r2SCAN+rVV10 with HSE06 band edges run on MgAl2S4 on PdSe2 finished: electron barrier from the lower sheet into the upper = 0.748 eV
r2SCAN+rVV10 run on Ir(111) covered by Y2C(0001) finished: work of separation = 4.40 J/m², shortest distance across = 2.75 Å, contact potential = -1.59 eV
r2SCAN+rVV10 run on hexagonal CdSe(11-20) covered by Bi4Ge3O12(100) finished: work of separation = 0.487 J/m², shortest distance across = 2.25 Å, interface dipole = 0.0233 eV
r2SCAN+rVV10 with HSE06 band edges run on cubic La2O3(110)/Si(110) heterojunction finished: valence offset (film less substrate) = -3.20 eV, conduction offset (film less substrate) = 0.597 eV [expt.: the interface of Si with La2O3: valence band offset 3 eV (Si's edge is the higher, film, XPS), conduction band offset 2.3 eV (La2O3's edge is the higher, film, XPS)]
r2SCAN+rVV10 run on Pnma SrTa2O6(001) on Fm-3m PbSe(110) finished: work of separation = 0.569 J/m², shortest distance across = 2.61 Å, interface dipole = -0.376 eV
r2SCAN+rVV10 run on Fm-3m Co2FeAl(110) on R-3m LiPb(01-12) finished: work of separation = 1.86 J/m², shortest distance across = 2.54 Å, contact potential = 0.947 eV
r2SCAN+rVV10 run on BaNiO3(10-10) covered by HfN(100) finished: shortest distance across = 1.87 Å, interface dipole = -0.428 eV
r2SCAN+rVV10 run on R-3m Sb2Te3(0001) on F-43m InP(111)A, fit 2 finished: work of separation = 0.400 J/m², shortest distance across = 3.18 Å, interface dipole = -0.383 eV
HSE06 with r2SCAN's spin-orbit shift run on MoTeSe/WSe2 heterobilayer finished: computed lower sheet's gap = 1.72 eV, computed upper sheet's gap = 1.59 eV
r2SCAN+rVV10 with HSE06 band edges run on P63/mmc MoS2(0001) on Pmn21 Cu2MgSiSe4(010) finished: valence offset (film less substrate) = 0.101 eV, conduction offset (film less substrate) = -0.569 eV
r2SCAN run on Mo5Ti (space group C2/m, no. 12), (31-1) slab finished: work function = 3.66 eV
the RPA on formation and cohesion (on r2SCAN's orbitals) run on Zr4TiN5 (space group I4/m) finished: cohesive energy by the RPA = 7.02 eV per atom